r²SCAN+rVV10 gives Pnma CoB(001) on Pmn21 Cu2ZnSiS4(010) a minimum interfacial distance of 2.02 Å and a dipole potential step across the interface of 0.678 eV.
r²SCAN+rVV10 predicts that a film of Ti$_{3}$AlN(100) on BaMg$_{2}$Bi$_{2}$(0001) has a minimum interfacial distance of 2.68 Å and a dipole potential step across the interface of 0.858 eV.